DFT results

According to RPBE//rev-vdW-DF2, the reaction Al(N(CH3)2)2(Cp)* → Al(N(CH3)2)(Cp)* + N(CH3)2* on Al-terminated Ni2Al3(10-11) (remark: an adsorbate's ring lies on the surface, and has nearly left its metal) has a reaction barrier measured from the adsorbed reactant of 0.86 eV. At the r2SCAN level, a Zn atom (bonded to 4 O; 3.03 Å from the defect) at an O vacancy (charge +2; the missing O was bonded to 3 Ga and 1 Zn; nearest metals Ga at 2.4 Å, Ga at 2.4 Å, Ga at 2.5 Å, Zn at 2.7 Å and Zn at 3.0 Å) in a-Ga-Zn-O (cation ratio Ga:Zn = 2:1) (remark: not checked against measurements; a learned potential made the glass; includes a lasting rearrangement of the glass; without the cell's charged background, about 0.2 eV higher per unit of positive charge; with the core hole its sign may differ) shows an initial-state Zn 1s binding energy relative to the average for zinc in the defect-free film of 0.00 eV and an initial-state ΔBE(Zn 1s) vs. the same atom without the defect of 0.11 eV.